Simulation summary

GGA-PBEsol run on MoCo2Pt(100) slab (I-4m2), 3.7 Å thick layer finished: calculated band gap = 0.00 eV
HISS run on HfCrSi(001) slab (Pnma), 11.7 Å thick layer finished: calculated band gap = 0.00 eV